{"formula": "α-cristobalite SiO2(101) surface with 4.9 single silanols/nm²", "case": "etch step (*O)3Si(SH) + H2O(g) → (*O)3Si(OH) + H2S(g) (H2O replacing SH), 1.63 nm² cell", "xc": "HSE06-D3(BJ)//r²SCAN+rVV10 with a CCSD(T) cluster correction", "remark": "not checked against measurements", "adsorption energy before reaction (negative if bound) [eV]": -0.73, "reaction energy (from the separated reactants to the separated products) [eV]": -0.50, "reaction energy (from the separated reactants to the adsorbed products, before desorption) [eV]": -0.85, "desorption energy of the gaseous product [eV]": 0.35}